DFT results

| Crystal | Symmetry | Functional | E_f [eV atom⁻¹] |
|---|---|---|---|
| AlMn2B | #187 | r2SCAN | -0.10 |